Within rev-vdW-DF2//r2SCAN+rVV10, the reaction MoCl5 → MoCl5* (between the inhibitors) at a full inhibitor layer of methanethiol (bound by MeSH → CH3S* + ½ H2; 6.2 per nm²) on bare TiN(100) (1.78 nm² cell) (remark: not checked against measurements; its electronic state is in doubt; the adsorbed precursor is ionized, so this holds only at about one per cell; the top may be a constrained point on the way into the layer) is found to have a ΔE‡ (from the adsorbed state) of 0.35 eV. The etch step (*O)3Si(CH3) + HCl(g) → (*O)3SiCl + CH4(g) (HCl replacing CH3) on a-SiO₂ with Si-CH₃ species at an areal density of 4.1 nm⁻² (initial d(Si-O) = 1.62, 1.64, 1.67 Å and d(Si-C) = 1.85 Å at the reacting Si, 1.85 Å bond broken, cell area 1.45 nm²) was studied in HSE06-D3(BJ)//r2SCAN+rVV10 with a ωB97M-V cluster correction (remark: r2SCAN+rVV10 missed its lab check on barriers; may include the release of crowding strain; one patch of a glass that a learned potential made; one site of one small amorphous model), where its intrinsic activation barrier (referenced to the adsorbed reactants) equals 2.12 eV, its barrier height relative to the separated reactants equals 1.82 eV and its E(TS) − E(adsorbed products) equals 3.07 eV. The etch step (*N)2(*NH)Si(NH2) + HI(g) → (*N)2(*NH)SiI + NH3(g) (HI replacing NH2) on β-Si3N4(0001) with 6.0 NH2 and 6.0 NH per nm² (1.50 nm² cell) was studied in RPBE//r2SCAN+rVV10 (remark: r2SCAN+rVV10 missed its lab check on barriers; a higher saddle may lie on the way; the saddle covers only a later part of the step; the saddle may be that of another motion), where its Ea from the initial state of the path equals 1.84 eV and its TS energy relative to separated reactants equals 1.06 eV. The reaction C4H12NOSi* + H* → C4H13NOSi at a full inhibitor layer of bis(dimethylamino)dimethylsilane (bound by SiMe2(NMe2)2 + H* → SiC4H12N* + C2H7N; 2.0 per nm²) on amorphous TiO2 with 4.1 OH per nm² (1.46 nm² cell) was studied in optB88-vdW//r2SCAN+rVV10 (remark: r2SCAN+rVV10 missed its lab check on layers' densities and losses; a higher saddle may lie on the way; one patch of a glass that a learned potential made), where its barrier height equals 0.87 eV. The reaction O-H* + Mo(NtBu)2(NMe2)2 → O-Mo(NtBu)2(NMe2)* + HNMe2 (Mo(NtBu)2(NMe2)2 = bis(tert-butylimido)bis(dimethylamido)molybdenum) at a full inhibitor layer of acetylacetone (enol) (bound by Hacac + OH* → C5H7O2* + H2O; 3.6 per nm²), less one molecule per cell, on amorphous Al₂O₃ surface with an OH density of 7.2 nm⁻² (1.11 nm² surface unit cell) was studied in optB88-vdW//r2SCAN+rVV10 (remark: not checked against measurements; a lower path may exist; crowded by its periodic images; one patch of a glass that a learned potential made; the slab has a lower form), where its ΔE‡ (from the adsorbed state) equals 2.00 eV. The reaction H2 → H* + H* on bare NiSi(010), in the setting Pnma, whose b is the shortest axis (1.13 nm² cell) was studied in rev-vdW-DF2//r2SCAN+rVV10 (remark: r2SCAN+rVV10 missed its lab check on barriers; the slab has a lower form), where its ΔE‡ (from the adsorbed state) equals 0.42 eV and its TS energy relative to separated reactants equals 0.24 eV. Within rev-vdW-DF2//r2SCAN+rVV10, the reaction H2 → H* + H* (opening one of the surface's Si-Si bonds) on H/Si(100)-(2×1) at one H per dimer atom (1.18 nm² surface unit cell) (remark: r2SCAN+rVV10 missed its lab check on barriers) is found to have a ΔE‡ (from the adsorbed state) of 2.47 eV and a TS energy relative to separated reactants of 2.42 eV. Within HSE06-D3(BJ)//r2SCAN+rVV10, the reaction C3H9OSi* + H2O → C3H10OSi + OH* at a full inhibitor layer of (diethylamino)trimethylsilane (bound by SiMe3(NEt2) + H* → SiC3H9* + C4H11N; 2.5 per nm²) on amorphous HfO₂ surface with an OH density of 6.7 nm⁻² (1.19 nm² surface unit cell) (remark: r2SCAN+rVV10 missed its lab check on layers' densities and losses; one patch of a glass that a learned potential made) is found to have a ΔE‡ (from the adsorbed state) of 0.92 eV, a TS energy relative to separated reactants of 0.14 eV, a reaction energy from the separated reactants to the adsorbed products of 0.07 eV, a ΔE_rxn (separated reactants → separated products) of 0.56 eV and a ΔE_des (gaseous product) of 0.49 eV. Within rev-vdW-DF2//r2SCAN+rVV10, the reaction H2 → H* + H* on clean TiC(100) surface (1.21 nm² surface unit cell) (remark: r2SCAN+rVV10 missed its lab check on barriers) is found to have a ΔE‡ (from the adsorbed state) of 0.80 eV and a TS energy relative to separated reactants of 0.67 eV. Within RPBE//r2SCAN+rVV10, the reaction NH2* + H* → NH* + H2(g) (elimination from an adsorbed fragment; the group's H leaves with the other site's H) at two neighbouring top atoms (Ga-NH2 and Ga-H) on otherwise H-terminated GaN(0001) (0.75 ML H coverage, 1.05 nm² surface cell) (remark: not checked against measurements; the surface rearranged as it relaxed) is found to have a forward activation energy of 1.83 eV and a reverse activation barrier measured from the adsorbed final state of 0.73 eV. Within rev-vdW-DF2//r2SCAN+rVV10, the etch step *AuF2 + *F → AuF3(g) (the Au is an adatom, and takes F from the terrace) on Au(111) bearing 3.4 terrace F per nm² (surface unit cell of 1.16 nm²) (remark: not checked against measurements; a higher saddle may lie on the way) is found to have a barrier height of 0.77 eV, a reverse reaction barrier with the products still adsorbed of 0.21 eV and a maximum energy climb along the path through desorption, from any state to a later one of 2.90 eV. The etch step *SnF + HF(g) → *SnF-F + H (on 1 O) (HF splitting its H-F bond) on fluorinated rutile SnO2(110), with 4.7 terminal F and 4.7 bridging F per nm² (1.29 nm² supercell) was studied in RPBE//r2SCAN+rVV10 (remark: not checked against measurements; sensitive to the slab's thickness), where its intrinsic activation barrier (referenced to the adsorbed reactants) equals 1.94 eV, its barrier height relative to the separated reactants equals 1.94 eV and its back-reaction barrier equals 0.02 eV.